DFT results

calcite-type aluminium orthoborate
functional: GGA-PBE
CBM effective mass: 0.85 m_e

TiGe3C4 (P3m1)
functional: GFN1-xTB (tight binding)
CBM effective mass: 2.03 m_e